Calculated properties

[HISS] tetragonal TiNb₂WCo₂ (space group I4mm, No. 107), +1.5% biaxial strain in the (001) plane: mean atomic volume = 14.9 Å³/atom
[r²SCAN] orthorhombic CsRbLi₂SSe (space group Amm2, No. 38): mean atomic volume = 35.5 Å³/atom